When 15R-SiC (R3m, No. 160) (P = 15 GPa) is calculated with r²SCAN, the change in volume is -5.714 %.
When B1 CrC is calculated with SOGGA, the volume is 8 Å³/atom.
When orthorhombic Ge2 Si1 Sn1 (Pmm2, No. 25) is calculated with GGA-PBEsol, the formation energy is 0.1 eV/atom.
When tetragonal Gd1 O4 V1 (P4/nbm, No. 125) ([110] axis strained uniaxially by -3%) is calculated with HSE, the magnetic moment is 1.2 μB/atom.
We ran vdW-DF3-opt2 on CaIrCoSi2 (I-4m2) and found that its volume is 16 Å³/atom.
When orthorhombic In1 Ir1 S1 (Pmn21, No. 31) is calculated with GGA-PBEsol (remark: without LO-TO splitting), the highest zone-center phonon is 413 cm-1.
When hexagonal H1 Te1 Y1 (P-6m2, No. 187) ([0001] axis strained uniaxially by -3.6%) is calculated with GGA-PBEsol, the calculated band gap is 1.0 eV.
We ran r²SCAN on monoclinic Pd3 Pt1 Si4 Zn2 (C2, No. 5) and found that its formation energy is -0.4 eV/atom.
When trigonal B1 Ga1 N1 Sb1 (P3m1, No. 156) (ε_biax = +3.6% in the (0001) plane, all other strains zero) is calculated with DFT-LDA, the calculated band gap is 0.0 eV.
We ran rVV10 on MoPt2Se4Te2 (P-3m1) and found that its volume is 24 Å³/atom.
We ran LC-ωPBE+SOC on tetragonal Ca1 Se4 W1 (I41/a, No. 88) and found that its calculated band gap is 5.4 eV.
We ran r²SCAN on trigonal Cl6 Mg1 Rb1 Sb1 (P312, No. 149) and found that its lowest optical phonon at the zone centre (negative if imaginary) is 27.72 cm⁻¹, its mean electronic relative permittivity is 2.869, its long-wavelength refractive index (mean over directions) is 1.694 and its birefringence (extraordinary less ordinary index) is -0.151.
When orthorhombic O4 Pd3 (Cmmm, No. 65) is calculated with HSE12s, the volume is 12 Å³/atom.
When matlockite-type SrFBr is calculated with DFT-LDA, the calculated band gap is 4.8 eV.
When cubic Ga1 Hf2 Li1 (Fm-3m, No. 225) (keeping the Hf2CuGa lattice) is calculated with vdW-DF3-opt2, the density of states within about 0.2 eV of the Fermi level is 0.465 states/eV per atom and the mean Fermi velocity is 3.451 10⁵ m/s.
When NaCeS2 (R-3m) is calculated with HSE, the largest spin moment on one atom is 0.984 μB.
When tetragonal Al3 Bi1 P2 (P-4m2, No. 115) is calculated with PET-MAD-S 1.6 (machine-learned potential), the shear modulus (Hill average) is 37.25 GPa, the Young's modulus (Hill average) is 94.17 GPa, the elastic constant C11 is 117.8 GPa, the elastic constant C12 is 32.30 GPa, the elastic constant C13 is 49.45 GPa and the elastic constant C33 is 100.9 GPa.
When Al2AsSb (P3m1) is calculated with MACE-MPA-0 (machine-learned potential), the elastic constant C44 is 25.85 GPa, the Poisson's ratio (Hill average) is 0.297, the Vickers hardness (empirical estimate) is 4.339 GPa, the longitudinal speed of sound in a polycrystal is 5.020 km/s, the transverse speed of sound in a polycrystal is 2.699 km/s and the elastic Debye temperature is 301.4 K.
When CdI2-type SnSe2 ([1-100] axis strained uniaxially by +1.5%) is calculated with rVV10, the lowest optical phonon at the zone centre (negative if imaginary) is 117.7 cm⁻¹.
When AgGeSeS2 (C2/m) (+3% biaxial strain in the (001) plane, other dimensions held) is calculated with r²SCAN+D3(BJ), the density of states within about 0.2 eV of the Fermi level is 0.639 states/eV per atom, the energy relative to the unstrained cell is 9.457 meV/atom and the mean in-plane stress, positive in tension is 2.020 GPa.
We ran r²SCAN+rVV10 on Ge2TeSe4S2 (C2) and found that its mean distance from the Ge site to its 6 nearest neighbours is 2.526 Å.
When Cr3Si-type Mo3Sn (+1.6% (110) biaxial strain) is calculated with TM, the volume is 17 Å³/atom.
When tetragonal Al2 Ga1 P3 (I-4m2, No. 119) (+2.4% [001] uniaxial strain, lateral dimensions fixed) is calculated with r²SCAN, the mean distance to the nearest neighbour is 2.385 Å, the shortest distance from Al to its first shell of neighbours is 2.384 Å and the longest distance from Al to its first shell of neighbours is 2.387 Å.
When ZnGa2SnO6 (P-3m1) is calculated with r²SCAN+D3(BJ) (remark: without LO-TO splitting), the highest zone-center phonon is 814 cm-1.